Simulation summary

We ran PBE0-D3(BJ)//ωB97X-D3(BJ) on the gas-phase dissociative ionization e⁻ + Te(vinyl)Cl → TeCl⁺ + C2H3 + 2 e⁻ (remark: not checked against measurements) and found that its 0 K thermochemical limit for the reaction is 11.43 eV.

We ran r2SCAN-D4//ωB97X-D3(BJ) on the gas-phase ion-pair formation e⁻ + InH(NMe3) → InH⁻ + NMe3⁺ + e⁻ (remark: not checked against measurements) and found that its 0 K thermochemical limit for the reaction is 7.58 eV.

When the gas-phase dissociative electron attachment e⁻ + PbCl → Pb⁻ + Cl is calculated with B2GP-PLYP-D3(BJ)//ωB97X-D3(BJ) (remark: not checked against measurements), the 0 K thermochemical limit for the reaction is 2.85 eV.

When the gas-phase ion-pair formation e⁻ + SiMe2Cl2 → SiMe2Cl⁺ + Cl⁻ + e⁻ is calculated with r2SCAN-D4//ωB97X-D3(BJ) (remark: not checked against measurements), the 0 K thermochemical limit for the reaction is 8.05 eV.

When the H⁻ + CHCHO⁺ (rearranged) ion-pair channel of gas-phase CH2CHO under electron impact (parent molecule: vinoxy radical) is calculated with CCSD(T)//ωB97X-D3(BJ) (remark: not checked against measurements), the 0 K thermochemical limit for the reaction is 10.35 eV.

When electron-impact polar dissociation of B(OH) gas to OH⁻ + B⁺ is calculated with PBE0-D3(BJ)//ωB97X-D3(BJ) (remark: not checked against measurements), the 0 K thermochemical limit for the reaction is 13.73 eV.

When the gas-phase dissociative ionization e⁻ + VCl3(NMe2) → VCl3 + NMe2⁺ + 2 e⁻ is calculated with r2SCAN-D4//ωB97X-D3(BJ) (remark: not checked against measurements; a ground state's spin is unsure; the ion is taken intact, though it has a lower isomer), the 0 K thermochemical limit for the reaction is 11.55 eV.

We ran ωB97M-V//ωB97X-D3(BJ) on the gas-phase dissociative ionization e⁻ + CuCp(PH3) → CuCp⁺ + PH3 + 2 e⁻ (remark: not checked against measurements) and found that its 0 K thermochemical limit for the reaction is 9.17 eV.